Task: estimate the PET-MAD corrected by r2SCAN, by classical dynamics result for Na3BaYO4 in Cm, monoclinic (element: Na, temperature: 600, vacancies: 2) (remark: perhaps an upper limit).
Answer: log₁₀ of the sodium self-diffusion coefficient (or its upper limit) from molecular dynamics with a DFT-corrected interatomic potential at 600 K with 2% of Na sites vacant -6.58 cm²/s

Q: What does HSE06 give for uranyl fluoride in R-3m, rhombohedral?
A: The computed bandgap is 5.00 eV.